Simulation summary

Task: estimate the r²SCAN+rVV10 result for a tetragonal ThRu2Ge2(103) slab (space group I4/mmm).
Answer: workfunction 4.16 eV

Q: What does r²SCAN give for the (110) surface of MgRh2Sn (space group Fm-3m)?
A: The workfunction is 4.49 eV.